| compound | symmetry | case | functional | relative energy vs. P21 ordering [meV/atom] |
|---|---|---|---|---|
| orthorhombic Cd$_3$ZnSe$_4$ | Pmc2$_1$ | - | Stillinger-Weber (force field) | -0.752 |
| SiGeO4 | P1 | P1 order with 62% unlike pairs | SevenNet-l3i5+D3(BJ) (machine-learned potential) | -12.41 |